Q: What does r2SCAN+rVV10 give for a gain peak (mostly the antisymmetric deformation of CH3 bonded to C) in the infrared difference spectrum (after less before, reacting groups only, field normal to the surface, 20 cm-1 line width) of the step Pt(MeCp)Me3 → Pt(MeCp)Me2* + Me* on bare Mo(110) (1.1 nm² cell) (remark: not checked against measurements; other bonds also changed, which the equation doesn't show; the product may have lower forms)?
A: The IR intensity gain per cell, expressed as a single line of equal peak height is 1.4 km/mol.

Task: estimate the r2SCAN+rVV10 result for a gain peak (mostly the Ge-H stretch of GeH bonded to Ge and two Si) in the infrared difference spectrum (after less before, reacting groups only, field normal to the surface, 20 cm-1 line width) of the step Ge2H6(g) → Ge2H5* + H* (at the two atoms of one dimer (bare Ge and bare Ge)) on (001) face of silicon (2×1 structure, rest of the surface covered with H) (2.4 nm² cell) (remark: not checked against measurements; the product may have lower forms).
Answer: IR intensity gain per cell, expressed as a single line of equal peak height 18 km/mol

Q: What does r2SCAN+rVV10 give for a gain peak (mostly the symmetric C-H stretch of CH3 bonded to In) in the infrared difference spectrum (after less before, reacting groups only, field normal to the surface, 20 cm-1 line width) of the step O-SiMe3* + InMe3 → O-InMe2* + SiMe4 (earlier: SiMe3(NMe2) binds at O-H and loses NMe2 as HNMe2) on α-cristobalite SiO2(101) with 4.9 single silanols per nm² (1.6 nm² cell) (remark: not checked against measurements; the product may have lower forms)?
A: The IR intensity gain per cell, expressed as a single line of equal peak height is 3.6 km/mol.

Task: estimate the r2SCAN+rVV10 result for a gain peak (mostly the antisymmetric deformation of CH3 bonded to Si) in the infrared difference spectrum (after less before, reacting groups only, field normal to the surface, 20 cm-1 line width) of the step SiMe3(NMe2) → SiMe3* + NMe2* on bare Ag(111) surface (1.2 nm² cell) (remark: not checked against measurements; the product may have lower forms).
Answer: IR intensity gain per cell, expressed as a single line of equal peak height 2.8 km/mol

Q: What does r2SCAN+rVV10 give for a gain peak (mostly the symmetric C-H stretch of CH3 bonded to C) in the infrared difference spectrum (after less before, reacting groups only, field normal to the surface, 20 cm-1 line width) of the step AlMe2(OiPr) → AlMe(OiPr)* + Me* on bare Ru(0001) surface (1.0 nm² cell) (remark: not checked against measurements; the product may have lower forms)?
A: The IR intensity gain per cell, expressed as a single line of equal peak height is 7.8 km/mol.

Q: What does r2SCAN+rVV10 give for a gain peak (mostly the O-H stretch of weakly hydrogen-bonded OH bonded to two Zr) in the infrared difference spectrum (after less before, reacting groups only, field normal to the surface, 20 cm-1 line width) of the step O-H* + MoO2Cl2 → O-MoO2Cl* + HCl on hydroxylated (001) surface of monoclinic ZrO2 with 7.5 bridging OH groups per nm² (1.1 nm² cell) (remark: not checked against measurements; the product may have lower forms)?
A: The IR intensity gain per cell, expressed as a single line of equal peak height is 36 km/mol.

Q: What does r2SCAN+rVV10 give for a gain peak (mostly the umbrella of CH3 bonded to Al) in the infrared difference spectrum (after less before, reacting groups only, field normal to the surface, 20 cm-1 line width) of the step AlMe3 → AlMe2* + Me* on bare Rh(111) surface (1.0 nm² cell) (remark: not checked against measurements; the product may have lower forms)?
A: The IR intensity gain per cell, expressed as a single line of equal peak height is 9.4 km/mol.

Q: What does r2SCAN+rVV10 give for a gain peak (mostly the N-H stretch of weakly hydrogen-bonded NH bonded to two Si) in the infrared difference spectrum (after less before, reacting groups only, field normal to the surface, 20 cm-1 line width) of the step N-H* + Hf(NMe2)4 → N-Hf(NMe2)3* + HNMe2 on amorphous Si3N4 surface carrying 4.3 × 10¹⁴ NH2/cm² and 4.3 × 10¹⁴ NH/cm² (1.2 nm² cell) (remark: not checked against measurements; one small patch, and a learned potential made the glass; the product may have lower forms)?
A: The IR intensity gain per cell, expressed as a single line of equal peak height is 15 km/mol.